Simulation summary

Crystal & System & Functional & Remark & Result \\
\hline
aniline adsorbed on bare wurtzite ZnO(10-10) & non-dissociative adsorption, θ = 0.75 nm⁻² & r²SCAN+rVV10 & - & net charge of the adsorbed species by Bader partitioning 0.15 e; VL shift upon adsorption -0.89 eV \\
Mo(C6H6)2 on amorphous SiO2 with 4.1 Si-CH3 groups/nm² & non-dissociative adsorption, θ = 0.69 nm⁻² & r²SCAN+rVV10 & one small patch, and a learned potential made the glass & net charge of the adsorbed species by Bader partitioning 0.02 e; VL shift upon adsorption -0.03 eV \\
CH3C(CH)CH3 adsorbed on the Mo (110) facet & - & rev-vdW-DF2 & - & net charge of the adsorbed species by Bader analysis -0.86 e; adsorption-induced work function change at a coverage of one adsorbate per 1.12 nm² -0.47 eV; largest harmonic frequency of the adsorbed species 3002 cm-1 \\
InMe3 adsorbed on β-Si3N4(0001) with 6.0 NH2 and 6.0 NH per nm² & non-dissociative adsorption, θ = 0.67 nm⁻² & r²SCAN+rVV10 & - & net charge of the adsorbed species by Bader partitioning -0.11 e; VL shift upon adsorption 0.84 eV \\
EtSH adsorbed on amorphous Si2N2O with 1.7 NH2, 3.4 OH and 3.4 NH per nm² & non-dissociative adsorption, θ = 0.85 nm⁻² & r²SCAN+rVV10 & one small patch, and a learned potential made the glass; the surface is metastable, as it has a lower form & net charge of the adsorbed species by Bader partitioning 0.01 e; VL shift upon adsorption -0.06 eV \\
Sc(MeCp)3 adsorbed on hydroxylated α-Al2O3(0001), with 15.3 bridging OH per nm² & non-dissociative adsorption, θ = 0.73 nm⁻² & r²SCAN+rVV10 & partly dissociated, with a bond stretched by over 18% & net charge of the adsorbed species by Bader partitioning -0.01 e; VL shift upon adsorption 0.16 eV \\
BCl3 adsorbed on W(110)-(2×1)-O with 0.5 ML O in threefold hollows & non-dissociative adsorption, θ = 0.88 nm⁻² & r²SCAN+rVV10 & at best metastable, as a reacted form is lower in r2SCAN+rVV10 & net charge of the adsorbed species by Bader partitioning 0.17 e; ΔΦ_ads 0.08 eV \\
HfCl4 adsorbed on bare Ge(111), with adatoms and rest atoms (2×2) & non-dissociative adsorption, θ = 0.60 nm⁻² & r²SCAN+rVV10 & - & net charge of the adsorbed species by Bader partitioning -0.21 e; VL shift upon adsorption 0.73 eV \\
adsorbed TiBr2 on the Si termination of C49-TiSi2(021) (indexed with a < c < b) & - & rev-vdW-DF2 & - & net charge of the adsorbed species by Bader analysis 0.24 e; adsorption-induced work function change at a coverage of one adsorbate per 1.36 nm² 0.30 eV; largest harmonic frequency of the adsorbed species 324 cm-1 \\
AlMe2Cl adsorbed on bare zinc-blende ZnS(110) & non-dissociative adsorption, θ = 0.82 nm⁻² & r²SCAN+rVV10 & - & net charge of the adsorbed species by Bader partitioning 0.09 e; VL shift upon adsorption -0.04 eV \\
CH adsorbed on the Si-terminated HfSi(210) surface (b < c < a) & - & rev-vdW-DF2 & - & net charge of the adsorbed species by Bader analysis -1.54 e; adsorption-induced work function change at a coverage of one adsorbate per 1.07 nm² 0.01 eV; largest harmonic frequency of the adsorbed species 3000 cm-1 \\
CH3CH2CH2 adsorbed on Si/Ti-terminated Ti5Si3(0001) & - & rev-vdW-DF2 & the program warned about an electronic state & net charge of the adsorbed species by Bader analysis -0.65 e; adsorption-induced work function change at a coverage of one adsorbate per 1.44 nm² -0.40 eV; largest harmonic frequency of the adsorbed species 3017 cm-1 \\
Al(acac) adsorbed on Al/Rh-terminated RhAl(110) & acac: acetylacetonate & rev-vdW-DF2 & - & net charge of the adsorbed species by Bader analysis 1.10 e; adsorption-induced work function change at a coverage of one adsorbate per 1.01 nm² -1.54 eV; largest harmonic frequency of the adsorbed species 3121 cm-1 \\
WO(OH)Cl2 adsorbed on Si-terminated t-WSi2(112) & - & rev-vdW-DF2 & the surface itself rearranges & net charge of the adsorbed species by Bader analysis -2.37 e; adsorption-induced work function change at a coverage of one adsorbate per 1.24 nm² 0.40 eV; largest harmonic frequency of the adsorbed species 3403 cm-1 \\
Me-amd adsorbed on Co/Si-terminated CoSi(100) & Me-amd: N,N'-dimethylacetamidinate & rev-vdW-DF2 & - & net charge of the adsorbed species by Bader analysis -0.65 e; adsorption-induced work function change at a coverage of one adsorbate per 1.17 nm² -1.08 eV; largest harmonic frequency of the adsorbed species 3075 cm-1 \\
cyclo-C(CC)CCC(CH2)CHCH adsorbed on Ru(10-15) & - & rev-vdW-DF2 & - & net charge of the adsorbed species by Bader analysis -1.61 e; adsorption-induced work function change at a coverage of one adsorbate per 1.35 nm² -0.36 eV; largest harmonic frequency of the adsorbed species 3068 cm-1 \\
Ti(NMe2)4 adsorbed on hydroxylated bixbyite Y2O3(111), with 3.1 bridging OH per nm² & non-dissociative adsorption, θ = 0.52 nm⁻² & r²SCAN+rVV10 & - & net charge of the adsorbed species by Bader partitioning -0.18 e; VL shift upon adsorption 0.08 eV \\
AlHCl(ads) on NiAl(110) with Al/Ni termination & - & rev-vdW-DF2 & - & net charge of the adsorbed species by Bader analysis 0.46 e; adsorption-induced work function change at a coverage of one adsorbate per 0.94 nm² 0.32 eV; largest harmonic frequency of the adsorbed species 1636 cm-1 \\
adsorbed Al(C2H5)3I on Al-terminated Al3Ta(110) & - & rev-vdW-DF2 & - & net charge of the adsorbed species by Bader analysis -0.84 e; adsorption-induced work function change at a coverage of one adsorbate per 1.4 nm² 0.49 eV; largest harmonic frequency of the adsorbed species 2996 cm-1 \\
SiMe3(OH) adsorbed on fluorinated monoclinic HfO2(-111), with 18.3 F per nm² & non-dissociative adsorption, θ = 0.76 nm⁻² & r²SCAN+rVV10 & the surface is metastable, as it has a lower form; a bond of the surface opens & net charge of the adsorbed species by Bader partitioning 0.11 e; VL shift upon adsorption -0.73 eV \\
CH3CH(CH)NC(CH3)NCH(CH2)CH3 adsorbed on the Co (0001) facet & - & rev-vdW-DF2 & - & net charge of the adsorbed species by Bader analysis -1.28 e; adsorption-induced work function change at a coverage of one adsorbate per 1.33 nm² -1.29 eV; largest harmonic frequency of the adsorbed species 3080 cm-1 \\
COOH adsorbed on the Rh (211) facet & - & rev-vdW-DF2 & - & net charge of the adsorbed species by Bader analysis -0.26 e; adsorption-induced work function change at a coverage of one adsorbate per 1.07 nm² 0.18 eV; largest harmonic frequency of the adsorbed species 3567 cm-1 \\
adsorbed Ni(CO)3 on Si-terminated NiSi2(111) & - & rev-vdW-DF2 & - & net charge of the adsorbed species by Bader analysis -0.05 e; adsorption-induced work function change at a coverage of one adsorbate per 1.15 nm² -0.12 eV; largest harmonic frequency of the adsorbed species 2054 cm-1 \\
Al(CH3CH(CH2)CH3)3 adsorbed on Al-terminated θ-CuAl2(001) precovered with 1.6 dmap per nm² & 1.83 nm² cell, dmap: 1-dimethylamino-2-propoxide & rev-vdW-DF2 & an adsorbed state may be short-lived; only a state on top of the layer, and a chemisorbed one may have been missed; it may split as it lands & net charge of the adsorbed species by Bader analysis -0.08 e; work-function difference between the surface with and without the adsorbate 0.17 eV; largest harmonic frequency of the adsorbed species 3002 cm-1 \\
CCHCHCHC adsorbed on Si-terminated ZrSi2(021) (axes c < a < b) & - & rev-vdW-DF2 & - & net charge of the adsorbed species by Bader analysis -2.77 e; adsorption-induced work function change at a coverage of one adsorbate per 0.92 nm² -0.45 eV; largest harmonic frequency of the adsorbed species 3070 cm-1 \\
OH adsorbed on silicon-terminated CoSi2(111) after deposition of 16.1 at./nm² of silicon & 1.12 nm² of surface per periodic cell & rev-vdW-DF2 & - & net charge of the adsorbed species by Bader analysis -0.80 e; work-function difference between the surface with and without the adsorbate -0.15 eV; largest harmonic frequency of the adsorbed species 3689 cm-1 \\
Sc(cyclo[CCHCHCHCH])(Me-amd)Cp adsorbed on Al/Sc-terminated Al3Sc(111) & Me-amd: N,N'-dimethylacetamidinate & rev-vdW-DF2 & - & net charge of the adsorbed species by Bader analysis -1.05 e; adsorption-induced work function change at a coverage of one adsorbate per 2.03 nm² -0.72 eV; largest harmonic frequency of the adsorbed species 3149 cm-1 \\
IrCl(CO)/IrSi(011), Si-terminated, axes b < a < c & - & rev-vdW-DF2 & some starts fell apart, so it may be short-lived & net charge of the adsorbed species by Bader analysis -0.75 e; adsorption-induced work function change at a coverage of one adsorbate per 1.57 nm² 0.37 eV; largest harmonic frequency of the adsorbed species 1992 cm-1 \\
atomic O adsorbed on fluorinated monoclinic ZrO2(-111), with 18.0 F per nm² & coverage of 0.75 nm⁻² & r²SCAN+rVV10 & the surface is metastable, as it has a lower form; a bond of the surface opens & net charge of the adsorbed species by Bader partitioning -0.66 e; VL shift upon adsorption -0.19 eV; modulus of the adsorbate's Hirshfeld-projected spin magnetic moment 0.00 μB \\
Cl2 on the fully Si–H terminated Si(111) surface & non-dissociative adsorption, θ = 0.87 nm⁻² & r²SCAN+rVV10 & at best metastable, as a reacted form is lower in r2SCAN+rVV10 & net charge of the adsorbed species by Bader partitioning -0.11 e; VL shift upon adsorption 0.24 eV \\
C2H4* on hexagonal La2O3(0001) hydroxylated to 10.0 OH per nm² & non-dissociative adsorption, θ = 0.83 nm⁻² & r²SCAN+rVV10 & one of several forms of this termination; the surface is metastable, as it has a lower form & net charge of the adsorbed species by Bader partitioning -0.01 e; VL shift upon adsorption 0.02 eV \\
Rh(PF3)4/RhSi(011) (MnP-type, Si-terminated, axes b < a < c) & - & rev-vdW-DF2 & some starts fell apart, so it may be short-lived & net charge of the adsorbed species by Bader analysis -0.53 e; adsorption-induced work function change at a coverage of one adsorbate per 1.58 nm² 0.26 eV; largest harmonic frequency of the adsorbed species 877 cm-1 \\